Computed values

| Formula | Symmetry | System | Theory | Result |
|---|---|---|---|---|
| CdPbS2 | I4/mcm | at 4.5 GPa | SevenNet-0 (machine-learned potential) | volume 22 Å³ per atom |
| InAu | Pm-3m | - | PBE+D3(BJ) | density of states within about 0.2 eV of the Fermi level 0.448 states/eV per atom; energy relative to the Cmmm structure 28.42 meV/atom |